Computed values

[HSE06] defect complex V_O + 2 H near the heterointerface of an amorphous Al₂O₃ film on amorphous InGaZn₄O₇, at a depth of 0.2 Å in amorphous InGaZn₄O₇ from interface 2 (remark: one site in one model; one charge is only metastable; includes a wider rearrangement of the stack; this method missed its lab check): thermodynamic charge-state transition energy (+2/+1) measured from the valence band top of amorphous InGaZn₄O₇ = 3.94 eV, thermodynamic charge-state transition energy (+2/0) measured from the valence band top of amorphous InGaZn₄O₇ = 3.01 eV